Computed values

formula  space group  system  method  density of states within about 0.2 eV of the Fermi energy [states/eV per atom]  spin polarisation of the electronic states near the Fermi level [%]  maximum local spin moment [μB]
TaVS2Se2  P3m1  on the lattice of TaMoS2Se2  LDA  0.751  -15.99  0.645